FeN (space group P42/mmc) by r2SCAN -> theoretical density 5.62 g cm⁻³, ΔE vs. competing phases 263 meV per atom, energy of cohesion 4.61 eV/atom, Fermi-level density of states 0.47 per eV per atom
Li4FeNbSi2O9(O2) (space group Pm) by r2SCAN -> theoretical density 3.38 g cm⁻³, energy of cohesion 5.43 eV/atom
HgCdS2 (space group I-42d) by r2SCAN+rVV10 -> theoretical density 6.20 g cm⁻³, ΔE vs. competing phases 26 meV per atom, energy of cohesion 2.53 eV/atom
MgMn4Ge3 (space group Pnma) by r2SCAN -> theoretical density 5.99 g cm⁻³, ΔE vs. competing phases 83 meV per atom, energy of cohesion 3.43 eV/atom, Fermi-level density of states 0.51 per eV per atom
Cu5GaO3S (space group P21/c) by r2SCAN+rVV10 -> theoretical density 5.95 g cm⁻³, ΔE vs. competing phases 120 meV per atom, energy of cohesion 4.28 eV/atom
Zr4O (space group Cmce) by r2SCAN -> theoretical density 6.59 g cm⁻³, ΔE vs. competing phases 13 meV per atom, energy of cohesion 6.33 eV/atom, Fermi-level density of states 0.60 per eV per atom
SrCO3 (space group C2/c) by r2SCAN -> theoretical density 3.65 g cm⁻³, energy of cohesion 5.99 eV/atom; vs lab value: SrCO3 (Pnma): density = 3.7 g/cm³ (288 to 298 K)
Ta3Ni2Ga (space group C2/m) by r2SCAN -> theoretical density 13.90 g cm⁻³, ΔE vs. competing phases -1 meV per atom, energy of cohesion 6.33 eV/atom, Fermi-level density of states 0.71 per eV per atom